Calculated properties

[PBE0-D3(BJ)//ωB97X-D3(BJ)] gas-phase dissociative ionization e⁻ + Pt(OH)(dmap) → Pt(OH) + dmap⁺ (rearranged) + 2 e⁻, dmap: 1-dimethylamino-2-propoxo (remark: not checked against measurements): Eth (thermochemical, 0 K) = 8.41 eV
[r2SCAN+rVV10] amorphous SiO_x (x = 1.75) in a supercell of composition Si40O70, reaction Si-Si + HCl → Si-Cl + H-Si of one molecule with one Si-Si bond, search over bonds of this kind, lowest result (remark: barely checked against measurements; the glass is a bond-switching model; probably about 0.2 eV too low, to judge by coupled cluster on molecules): transition-state energy relative to the gas-phase molecule and pristine glass = 0.92 eV
[r2SCAN+rVV10] amorphous LaAlO3, reaction Al-O + CH3OH → Al-OCH3 + H-O of one molecule with one Al-O bond, at one 1.72 Å bond picked for a low transition state, with the attacked Al bonded to 4 O, and the leaving O to 1 Al and 2 La at angles of 103° and 143° to the bond (remark: this method missed its lab check on reaction energies; a learned potential made the glass; other bonds change too; the search is unsure in glasses with a metal; the attacked bond doesn't fully break): net reaction energy E_rxn (reference: molecule in vacuum and empty glass matrix, negative values favorable) = 0.47 eV
[HSE06 hybrid DFT] O vacancy near the interface of orthorhombic HfO2(100) on amorphous SiO2, interface 1, depth 5.7 Å into a-SiO2, 2 silicon neighbors (remark: one site in one model; this method missed its lab check): isotropic 29Si hyperfine splitting constant of the atom bearing the most spin density, in the +1 charge state = -1110.4 MHz
[B3LYP-D4/C-PCM] initial transition state for cleaving the Si-Si bond of Si(SiH3)(OH)2-SiH3 (cluster model of Si) with aqueous OH⁻, 2 further explicit waters, etchant at 1 mol/L, associative path; at this point: Si-O forms: Si(central)–Si(leaving) bond length = 2.348 Å, imaginary frequency (absolute value) = 92 cm^-1, Si···O distance for the bond being formed = 2.472 Å, angle θ between the incipient bond and the bond to the leaving group (LG) = 77 deg
[RPBE on r2SCAN geometries] rhodium aluminide (RhAl) in Pm-3m, cubic, tantalum dopant on an aluminum site (TaAl) (remark: not checked against measurements; may not be converged with the cell's size): heat of solution of tantalum (references: bulk Ta and bulk Al) = 1.76 eV
[PBEsol on HSE06 geometries] 4H-silicon carbide, technetium dopant on a silicon site (TcSi), 4H polytype, charge 0, spin 1/2, on the quasi-cubic site of Si, about C1 symmetry, nucleus: Si with 4 C at 1.87 to 1.89 Å, 3.1 Å from the atom with the most spin: spin density integrated over the atom's Voronoi cell = 0.011 electrons
[HSE06 hybrid DFT] silicon (Si), selenium-selenium pair (SeSi–SeSi), charge +1, spin 1/2, about D3d symmetry, nucleus: Si with 4 Si at 2.35 to 2.37 Å, 3.74 Å from the atom with the most spin, mean of 12 alike (remark: probably depends on the cell's size; sensitive to the k-mesh; the isotropic part lacks core polarization): isotropic hyperfine interaction with the ²⁹Si nucleus = -11.9 MHz, ²⁹Si dipolar hyperfine coupling T (A∥ = a_iso + 2T) = -0.49 MHz
[DFT (PBEsol)] hcp-Ru STGB (10-11)[1-210] with Pt solute, solute coverage of one atom per 0.66 nm² (remark: the same calculation in r2SCAN missed its lab check): segregation energy at the most stable site, relative to a substitutional site in bulk Ru (negative = favorable segregation) = -0.06 eV
[RPBE ΔSCF on r2SCAN+rVV10 geometries] Mo(110)-(2×1)-O (θ = 1/2, 3-fold hollow sites), Cl atom (bonded to W; Cl-W 2.27 Å; one of 2 alike) of intact adsorbed WCl5, at a coverage of 0.89/nm² (remark: not checked against measurements; partly dissociated, with a bond stretched by over 18%; at best metastable, as a reacted form is lower; may include a change of magnetic state): BE(Cl 2p3/2) + Φ(adsorbate-free surface) − BE(Cl 2p3/2, Cl bonded to H in HCl gas) = -4.38 eV
[r2SCAN+rVV10] clean Nb(110) surface after uptake of 4.3 I atoms/nm², cell area 0.92 nm²: back-bond scission count per cell = 0
[CCSD(T)//ωB97X-D3(BJ)] gas-phase ion-pair formation e⁻ + Si(OH)2(OEt)2 → Si(OH)2(OEt)⁺ + OEt⁻ + e⁻ (remark: not checked against measurements): Eth (thermochemical, 0 K) = 10.10 eV
[LAK ΔSCF on r2SCAN geometries] glassy In2O3, In atom (with a share of the trapped electrons; neighbours O at 2.16, 2.16, 2.26, 2.37 and 2.58 Å; nearest metal In at 2.86 Å; 3.84 Å from the defect) at interstitial H (charge -1; as a hydroxyl; nearest metals In at 2.4 Å, In at 2.5 Å, In at 2.7 Å, In at 2.9 Å and In at 2.9 Å) (remark: not checked against measurements; a learned potential made the glass; it may ionize in a larger cell; metals trap two of the electrons, and in HSE06 such forms are almost never as stable as charge +1; includes a lasting rearrangement of the glass; without the cell's charged background, about 0.2 eV higher per unit of positive charge): ΔBE(In 3d) relative to the In mean in the defect-free film = -0.41 eV
[ωB97M-V//ωB97X-D3(BJ)] gaseous VCl3(NMe2), name: trichloro(dimethylamido)vanadium (remark: spin-contaminated): Cl 3p component of the MO emptied upon vertical ionization = 20 %
[r2SCAN meta-GGA] interstitial H in amorphous Sn-Zn-O with an Sn/Zn atomic ratio of 1/1, mean of the values at the individual sites (remark: a learned potential made the glass; not checked against measurements; the RPA puts such levels lower in energy; some of its traps are shallow in r2SCAN, and may ionise in a larger cell): transition level (-/+) below Ec = -0.84 eV, +1/-1 defect level depth below the conduction band edge (positive = below EC), after any hop to a lower-energy site in each charge state = -0.84 eV
[r2SCAN+rVV10] OH-covered a-SiO2 with 4.1 OH sites per nm², reaction O-H* + O-Si(OH)3* → (O)2Si(OH)2* + H2O (condensation; following O-H* + SiCl4 → O-SiCl3* + HCl and then O-SiCl3* + H2O → O-SiCl2(OH)* + HCl and then O-SiCl2(OH)* + H2O → O-SiCl(OH)2* + HCl and then O-SiCl(OH)2* + H2O → O-Si(OH)3* + HCl; the grafted Si is bonded to one O of the surface), simulation cell of area 1.45 nm² (remark: one patch of a glass that a learned potential made): slab HOMO energy vs. vacuum before reaction = -7.86 eV, vacuum-referenced LUMO level of the slab prior to the reaction = -1.47 eV, top of the slab's occupied states referenced to vacuum after the step once any gaseous product has left = -8.15 eV, vacuum-aligned lowest empty level of the slab after reaction and purge of any gaseous product = -1.94 eV
[r2SCAN+rVV10] a rearranged form of amorphous Si3N4 with F and NH, after adsorbing 0.9 HF per nm², 1.16 nm² cell (remark: a rebuilt layer, which a real surface needn't reach; one patch of a glass that a learned potential made): mean net atomic charge (Bader) before modification, surface Si that gains 1 added F neighbours = 3.16 e, post-modification mean Bader charge of surface Si bound to 1 added F = 3.25 e, pre-modification average Si–N back-bond distance (bonds that remain unbroken) at surface Si sites that bind 1 added F = 1.776 Å, mean bond distance from surface Si carrying 1 added F to its back-bonded N neighbours, intact bonds, after modification = 1.725 Å
[DD-PBE0 on HSE06 geometries] monoclinic zirconium dioxide in P21/c, monoclinic, tungsten dopant on a zirconium site (WZr), charge -1, spin 3/2, about C1 symmetry, nucleus: O with 2 Zr at 2.04 to 2.13 Å and 1 W at 2.12 Å, 2.12 Å from the atom with the most spin: Fermi contact hyperfine coupling a_iso of ¹⁷O = 2.35 MHz, anisotropic ¹⁷O hyperfine coupling constant b (A∥ = a + 2b) = 1.17 MHz, nuclear quadrupole coupling constant of ¹⁷O = -2.19 MHz, spin density integrated over the atom's Voronoi cell = 0.082 electrons
[HSE06-D3(BJ) on r2SCAN+rVV10 geometries] single Se atom interacting with a perfect free-standing monolayer of 1H-MoS2, at its landing spot on the sheet: calculated band gap at Γ for a periodic sheet of 81 atoms = 2.05 eV
[HISS] vacant indium site near the boundary between the Al2O3 overlayer and arsenic-terminated In0.5Ga0.5As(001), 2.3 Å into In0.5Ga0.5As from interface 2, lower As-terminated (001) In0.5Ga0.5As against Al2O3, site bonded to 4 As (remark: one site in one model; one charge is only metastable; includes a wider rearrangement of the stack; the same calculation in HSE06 missed its lab check): ε(-2/-3) − E_VBM, In0.5Ga0.5As = 1.56 eV
[harmonic transition-state theory on RPBE//rev-vdW-DF2] CHCHCHCHC* → CHCHC* + C2H2* on the Si-terminated ZrSi2(021) surface (c < a < b): log10 of the rate constant of the forward reaction in s⁻¹ at 200 °C = 2.1, log10 of the rate constant of the forward reaction in s⁻¹ at 300 °C = 3.9, log10 of the rate constant of the forward reaction in s⁻¹ at 400 °C = 5.1, log10 of the site-normalized backward rate constant in s⁻¹ at unit coverages, 300 °C = 1.3
[RPBE] single Cu adatom at a close-packed step of Au(100): ΔE(terrace → step foot) = -0.100 eV
[r2SCAN with semicore states] amorphous 5:1:6 indium-gallium-zinc oxide, Zn atom (bonded to 4 O at 1.90 to 1.99 Å), sample 6, generated by quenching, no defect introduced (remark: such values missed their lab check; a learned potential made the glass): C_Q (e²qQ/h) of ⁶⁷Zn = 21.9 MHz
[PBE0-D3(BJ)/SMD//B3LYP-D4 with 12 explicit outer waters] aqueous equilibrium [Ce(H2O)8]³⁺ + C4H4O4²⁻ ⇌ [Ce(C4H4O4)(H2O)8]⁺, ligand, in any protonation state: succinate (remark: the same calculation in ωB97M-V/SMD missed its lab check; the method's mean absolute error on like measurements is 3.3 log units): log K for binding at 25 °C = 5.2